Computed values

When (100) cleavage through a layer of substitutional Cl on N sites in TiN (#225) (areal density of Cl 2.79 per nm² (1 every 4 planar primitive cells), neutral cell, cut across a 2.12 Å interlayer gap, mixed Ti/N termination on each face) is calculated with r²SCAN+rVV10 on r²SCAN geometries (remark: not checked against measurements), the change in relaxed work of separation per Cl atom (bulk-to-surface segregation energy, negative if embrittling) is -4.47 eV, the relative shift of the relaxed separation work from the pure-crystal value is -55.9 % and the relaxed cleavage energy (sum over both faces) is 1.577 J/m^2.